When Y2ScIn2(100) surface (P4/mbm) (t_film = 7.8 Å) is calculated with r²SCAN+D3(BJ), the vacuum work function is 3.41 eV.

When a (100)-oriented film of FePt2Ni (approximately 9 Å thick, with Ru on the outermost Fe sites) is calculated with DFT (PBEsol), the vacuum work function is 5.32 eV.

We ran r2SCAN meta-GGA on Mo3N2(10-11) surface (R-3m) (t_film = 9.8 Å) and found that its vacuum work function is 4.46 eV.

We ran r2SCAN meta-GGA on a (010)-oriented film of MgSc3Zn (approximately 10 Å in thickness, {001}-oriented in the parent tetragonal frame, yttrium in place of the outermost scandium) and found that its vacuum work function is 3.29 eV.